DFT results

Sn$_2$HfSiO$_8$ in I$\bar{4}$m2, no. 119, Ge$_\text{Si}$, 1 of 4 replaced by HSE06 (remark: doubtful: it includes the strain energy of another functional's geometry) -> ΔE$_{sub}$ 3.49 eV
Al$_2$InAg$_3$Se$_6$ in I$\bar{4}$, no. 82, Pb$_\text{Al}$ (site 3 of 3), 1 of 4 replaced by LDA (remark: doubtful: it includes the strain energy of another functional's geometry) -> ΔE$_{sub}$ 2.14 eV
V$_2$HfBaO$_8$ in P$\bar{3}$m1, no. 164, Nb$_\text{V}$, 1 of 6 replaced by PBEsol -> ΔE$_{sub}$ -0.34 eV
InSb-IV in Cmcm, Se substituting for In (site 1 of 2), 1 in 12 by vdW-DF2 (remark: doubtful: it includes the strain energy of another functional's geometry) -> ΔE$_{sub}$ -0.88 eV
UH2O4 in Cmce, no. 64, Pu_U, 1 out of 8 by MACE-MPA-0+D3(BJ) (machine-learned potential) -> ΔE$_{sub}$ 2.12 eV
SnAg$_2$Ba$_5$ in Fmmm, no. 69, Pb$_\text{Ag}$, 1 of 8 replaced by r2SCAN -> ΔE$_{sub}$ -1.30 eV
B$_4$PAsSb$_2$ in Pmm2, no. 25, N$_\text{As}$, 1 of 8 replaced by PBEsol -> ΔE$_{sub}$ 1.54 eV
Ruddlesden–Popper Sn$_2$Ba$_3$O$_7$, In$_\text{Sn}$, 1 of 4 replaced by r2SCAN -> ΔE$_{sub}$ 2.31 eV
Co3Si in P63/mmc, Cr substituting for Co, 1 in 18 by r2SCAN (remark: doubtful: the cells may be in different spin or electronic states, so their differences needn't come from the stated change) -> ΔE$_{sub}$ -1.36 eV
Al$_5$Cu$_2$CoRu$_2$ in P4mm, no. 99, Ni$_\text{Co}$, 1 of 4 replaced by MS-PBEl (remark: doubtful: it includes the strain energy of another functional's geometry) -> ΔE$_{sub}$ -0.24 eV
ordered In$_{0.625}$Al$_{0.375}$P$_{0.625}$As$_{0.375}$ in P3m1, no. 156, Te$_\text{As}$ (site 1 of 3), 1 of 9 replaced by r2SCAN -> ΔE$_{sub}$ 1.19 eV
AlPd$_9$Ti$_2$ in P4/mmm, no. 123, Pb$_\text{Al}$, 1 of 4 replaced by mBEEF (remark: doubtful: it includes the strain energy of another functional's geometry) -> ΔE$_{sub}$ 1.81 eV